{"formula": "RhIn2", "sg": "I4/mcm", "xc": "SevenNet-0 (machine-learned potential)", "formation energy per atom [eV atom⁻¹]": -0.39}
{"formula": "AlVO4", "sg": "F-43m", "xc": "MS2", "remark": "doubtful: it includes the strain energy of another functional's geometry", "formation energy per atom [eV atom⁻¹]": -2.57}
{"formula": "WTaNbMo3", "sg": "Cmm2", "xc": "GGA-PBEsol", "formation energy per atom [eV atom⁻¹]": -0.07}
{"formula": "NaCl-type HfC", "xc": "rMS-RPBEl", "formation energy per atom [eV atom⁻¹]": -1.01, "observed": "formation enthalpy = -52.3 kcal/mol (298 K)"}
{"formula": "AgAuIn2", "sg": "Amm2", "xc": "rev-vdW-DF2", "remark": "doubtful: it includes the strain energy of another functional's geometry", "formation energy per atom [eV atom⁻¹]": -0.11}
{"formula": "Ru2Ni", "sg": "I4/mmm", "xc": "vdW-DF-C09", "formation energy per atom [eV atom⁻¹]": 0.13}
{"formula": "AgC2Se2O6F6", "sg": "P-1", "xc": "HSE06+D3(BJ)", "formation energy per atom [eV atom⁻¹]": -0.89}
{"formula": "Rh3P2", "sg": "P-4m2", "xc": "HSE", "formation energy per atom [eV atom⁻¹]": -0.94}
{"formula": "CsRbK2Au2Sb2", "sg": "Pm", "xc": "GGA-PBEsol", "formation energy per atom [eV atom⁻¹]": -0.46}
{"formula": "Pd2InTi", "sg": "P4/mmm", "xc": "r²SCAN", "formation energy per atom [eV atom⁻¹]": -0.60}
{"formula": "HfNi6Al", "sg": "P-6m2", "xc": "HSE", "formation energy per atom [eV atom⁻¹]": -0.38}
{"formula": "Cs2LiAlCl6", "sg": "Fm-3m", "xc": "DFT-LDA", "formation energy per atom [eV atom⁻¹]": -2.06}